DFT results

| formula | space group | case | method | energy relative to the unstrained cell [meV/atom] | mean in-plane stress, positive in tension [GPa] |
|---|---|---|---|---|---|
| trigonal Ga2AlPAs2 | P3m1 | (11-20) plane strained biaxially by +1.5% | MACE-MPA-0 (machine-learned potential) | 4.619 | 2.144 |